Calculated properties

| crystal | case | method | remark | layer-resolved mean bond-vector change on doping, cation layer 7 from the positive polar surface [Å] |
|---|---|---|---|---|
| substrate-free film of 7 cation layers cut parallel to (0001) from a wurtzite-type AlN crystal (P63mc) | 2×2 cell, with 3 × (OH⁻ added on the positive face and H⁺ added on the negative face), doped with 1 In for Al per 33 Å² cell, dopants in the outermost cation layer at the polarization's positive face | r2SCAN+rVV10 | not checked against measurements | 0.00 |
| a free-standing (0001) film of 7 cation layers cut from wurtzite (P63mc) GaN | 2×2 cell, with 3 × (OH⁻ added on the positive face and H⁺ added on the negative face), doped with 1 Sc for Ga per 35 Å² cell, dopants in the outermost cation layer at the polarization's negative face | r2SCAN+rVV10 | not checked against measurements | 0.09 |